DFT results

Fe4Pt4Ni [No. 139] was studied in DFT-PBEsol, where its net spin moment equals 1.48 μ_B/atom. Within DFT-HSE06, NiAg2Mn2O6 [No. 146] is found to have a theoretical electronic band gap of 2.84 eV.